DFT results

Within r2SCAN+rVV10, amorphous La57Ta37Ba6 oxide (remark: a learned potential made the glass) is found to have a high-frequency dielectric constant ε_∞ of 4.19 and a static dielectric constant κ of 23.3.
glassy (Al2O3)0.55(La2O3)0.29(Nb2O5)0.16 was studied in r2SCAN+rVV10 (remark: a learned potential made the glass), where its high-frequency dielectric constant ε_∞ equals 3.57 and its static dielectric constant κ equals 16.2.
amorphous Nb61Zr39 oxide was studied in r2SCAN+rVV10 (remark: a learned potential made the glass), where its high-frequency dielectric constant ε_∞ equals 4.69 and its static dielectric constant κ equals 24.3.
Within r2SCAN+rVV10, glassy (Al2O3)0.261(SiO2)0.392(MgO)0.301(P2O5)0.046 (remark: a learned potential made the glass) is found to have a high-frequency dielectric constant ε_∞ of 2.58 and a static dielectric constant κ of 7.10.